Simulation summary

When a parallel bilayer of H-MoTe2 midway between AbA BcB and AbA CaC stacking (under 4 GPa of vertical compressive stress, atomic planes lettered upward, capitals mark anions) is calculated with DFT-LDA (remark: not checked against measurements), the energy (enthalpy) relative to AbA BcB stacking is 68.11 meV per unit cell and the interlayer spacing between the facing atomic planes is 3.122 Å.

When R-stacked bilayer MoSe₂ halfway between the AbA BcB and AbA CaC stackings (under 1 GPa of vertical compressive stress, atomic planes lettered upward, capitals mark anions) is calculated with r2SCAN+rVV10 (remark: not checked against measurements), the energy (enthalpy) relative to AbA BcB stacking is 21.34 meV per unit cell and the interlayer spacing between the facing atomic planes is 3.234 Å.

When R-stacked bilayer WS₂ halfway between the AbA BcB and AbA CaC stackings (under 1 GPa of vertical compressive stress, atomic planes lettered upward, capitals mark anions) is calculated with optB86b-vdW (remark: not checked against measurements; sensitive to the choice of valence shells), the energy (enthalpy) relative to AbA BcB stacking is 20.45 meV per unit cell and the interlayer spacing between the facing atomic planes is 3.060 Å.

When a parallel bilayer of MoS2 with its upper layer shifted 1/6 of the cell's long diagonal from AbA AbA stacking (under a vertical pressure of 2 GPa, sites lettered from the bottom, anions in capitals, AbA BcB is at 1/3) is calculated with r2SCAN+rVV10 (remark: not checked against measurements), the energy (enthalpy) relative to AbA BcB stacking is 79.55 meV per unit cell, the interlayer spacing between the facing atomic planes is 3.228 Å and the electrostatic potential step (vacuum above minus below) is -15.0 mV.